First-principles data

orthorhombic RuB$_{2}$ [Pmmn, No. 59], (110) surface plane
functional: r2SCAN
remark: on (110), with the saddle 0.19 eV below the gas
kinetic barrier to dissociative adsorption of H$_{2}$O gas with the r2SCAN meta-GGA: 0.00 eV

hexagonal HfTiB$_{4}$ [P6/mmm, No. 191], (0001) surface plane
functional: the study of a molecule's splitting in DFT (r2SCAN, on a path from the gas that only a learned potential relaxed)
remark: on the Hf side of (0001)
kinetic barrier to dissociative adsorption of H$_{2}$O gas with the r2SCAN meta-GGA: 0.00 eV

cubic ZrTi$_{7}$N$_{8}$ [Fm$\bar{3}$m, No. 225], (100) surface plane
functional: r2SCAN
remark: on the TiN side of (100), with the saddle 0.38 eV below the gas
kinetic barrier to dissociative adsorption of H$_{2}$O gas with the r2SCAN meta-GGA: 0.00 eV

tetragonal Nb$_{3}$Si$_{2}$ [P4/mbm, No. 127], (211) surface plane
functional: r2SCAN
remark: on (211), with the saddle 0.75 eV below the gas
kinetic barrier to dissociative adsorption of H$_{2}$O gas with the r2SCAN meta-GGA: 0.00 eV